According to r²SCAN ΔSCF on r²SCAN+rVV10 geometries, a surface Ir atom (bonded to 9 Ir, and to B of the adsorbate; 0.1 Å above the adsorbate-free surface's top heavy atom) beside reacted BCl3 (split into BCl2 (on Ir) and Cl (on Ir)) on bare Ir(111) surface (coverage 0.98 × 10¹⁴ cm⁻²) (remark: its lab check passed, but had no case like this; other products may be lower) has an Ir 4f7/2 binding energy (referenced to the Fermi level, calibrated to one measured line) of 60.58 eV, an Ir 4f7/2 CLS relative to the substrate component of -0.23 eV, an initial-state term of ΔE_B(Ir 4f7/2) relative to the substrate line of -0.50 eV and a ΔBE_final(Ir 4f7/2) vs. substrate peak of 0.27 eV.